{"compound": "one Re adatom on free-standing graphene with a ring vacancy, i.e. six atoms of one hexagon missing", "method": "r2SCAN+rVV10", "remark": "not checked against measurements; the atom falls into the opening, which then holds it; leaving the opening costs more", "barrier to pass through the sheet from where it lands [eV]": 0.00}
{"compound": "Al7InN8", "space_group": "Cm", "system": "point defect Ag_In, an ordered alloy", "method": "HSE06", "distance from the Ag atom to its nearest neighbour, N (charge -2) [Å]": 2.20, "displacement of the Ag atom from the lattice site (charge -2) [Å]": 0.14}
{"compound": "elementary step hfac* + CH3CH2OH* → H(hfac)* + CH3CH2O* over Ir(111)", "system": "Hhfac: hexafluoroacetylacetone (enol), hfac: hexafluoroacetylacetonate", "method": "harmonic transition-state theory on RPBE//rev-vdW-DF2", "remark": "a lower minimum lies just before the saddle", "log10 of the forward rate constant in s⁻¹ (200 °C, per site at unit coverages)": 9.9, "log10 of the forward rate constant in s⁻¹ (300 °C, per site at unit coverages)": 10.4, "log10 of the forward rate constant in s⁻¹ (400 °C, per site at unit coverages)": 10.7}
{"compound": "a-In–Ga–Zn–O with cation ratio In:Ga:Zn = 4:2:3", "system": "Ga atom (bonded to 5 O; to 4 O without the defect; 3.23 Å from the defect) at an O vacancy holding one H (charge -1; as H on metal; the missing O was bonded to 3 In and 1 Zn; nearest metals In at 2.2 Å, In at 2.2 Å, Zn at 2.3 Å, In at 2.3 Å and Ga at 3.2 Å)", "method": "LAK on r2SCAN geometries", "remark": "such values missed their lab check; a learned potential made the glass; it may ionize in a larger cell; metals trap two of the electrons, and in HSE06 such forms are almost never as stable as charge +1", "quadrupole coupling C_Q of ⁷¹Ga [MHz]": 17.6}